DFT results

formula; system; functional; remark; barrier height from the adsorbed reactant to the transition state [eV]; transition-state energy referenced to the vapor-phase reactant [eV]
the reaction Ru(acac)2(CO)2* → Ru(CH3C(O)CHC(CH2)O)(acac)(CO)2* + H* on Ru(10-15) precovered with 5.9 Si per nm²; 1.69 nm² cell, acac: acetylacetonate; rev-vdW-DF2; this method missed its lab check on clean surfaces' barriers; 0.40; -1.47
reaction Ir(C2H4)2(acac)* → Ir(C2H4)(acac)* + C2H4* on Ir(100); acac: acetylacetonate; optB88-vdW//rev-vdW-DF2; "the same calculation in rev-vdW-DF2 missed its lab check; it probably has a faster way to split"; 0.15; -3.31